* Ti<sub>2</sub>Co, (001) surface slab, approx. thickness: 10 Å, orientation: {100} (parent cubic basis): PBEsol+DMFT largest lasting moment of a d shell in the paramagnet 0.321 μB, largest instantaneous moment of a d shell 1.677 μB, mass enhancement of the quasiparticles 1.345
* orthorhombic GaAlBN<sub>3</sub> [Cmc2<sub>1</sub>, no. 36], neutral aluminum antisite on the boron site, 24-atom host supercell, chemical potentials taken from the elemental phases: hybrid DFT (HSE06) formation energy -1.0 eV
* tetragonal FeCo<sub>8</sub> [I4/mmm, no. 139], (100) slab, thickness t = 14.8 Å: hybrid DFT (HSE06) calculated band gap 0.0 eV
* BaSr2Cu [R-3m], (11-20) surface, 6.5 Å film: MS1 work function 2.5 eV
* rhombohedral Zn<sub>4</sub>STe<sub>3</sub> [R3m, no. 160], substitutional antimony on the tellurium site (site 2 of 3), substituted fraction x = 1/12: DFT (LDA) (remark: doubtful) net spin moment of the cell 0.482 μB, largest spin moment on one atom 0.180 μB
* rhombohedral KTlCl<sub>2</sub> [R3m, no. 160]: r2SCAN+SOC (remark: doubtful) hole mass (harmonic mean over directions) 1.669 m_e
* CoPd3Si4 [Pm], Ni substituting for Co, 1 in 4: DFT (r2SCAN) substitution energy 0.0 eV
* Sn6GeO8 [P63mc], neutral O vacancy (site 1 of 4), 30-atom cell, from the pure elements: MACE-MPA-0 (machine-learned potential) formation energy 4.0 eV
* orthorhombic KO [Cmce, no. 64], (110) slab, thickness t = 7.2 Å: HISS (remark: doubtful: it includes the strain energy of another functional's geometry) surface energy 0.4 J/m²
* monoclinic Ta<sub>2</sub>Nb<sub>4</sub>As<sub>3</sub>P<sub>3</sub> [Cm, no. 8], substitutional germanium on the phosphorus site (next to 5 Nb and 1 Ta), substituted fraction x = 1/9: DFT (PBEsol) density of states within about 0.4 eV of the Fermi level 0.298 states/eV per atom
* monoclinic MgCdTe<sub>2</sub> [Cm, no. 8], substitutional antimony on the cadmium site (site 1 of 2), substituted fraction x = 1/12: DFT (r2SCAN) calculated widest gap near the Fermi level 0.935 eV, calculated gap between filled and empty levels 0.935 eV
* orthorhombic CrRh<sub>5</sub> [Cmmm, no. 65]: DFT (PBEsol) density of states within about 0.2 eV of the Fermi level 0.975 states/eV per atom, spin polarisation near the Fermi level 21.99 %, shear modulus (Hill average) 173.8 GPa, Young's modulus (Hill average) 432.5 GPa, largest spin moment on one atom 1.270 μB, Poisson's ratio (Hill average) 0.244